Simulation summary

RbTl2ScF6 (space group P21/c) | r2SCAN | number of 4p electrons per rubidium atom in filled states: 5.9 | centroid of the occupied Rb 4p PDOS (E_VBM = 0): -7.89 eV | number of 6s electrons per thallium atom in filled states: 1.9 | centroid of the occupied Tl 6s PDOS (E_VBM = 0): -1.76 eV | number of 6p electrons per thallium atom in filled states: 0.4 | centroid of the occupied Tl 6p PDOS (E_VBM = 0): -2.44 eV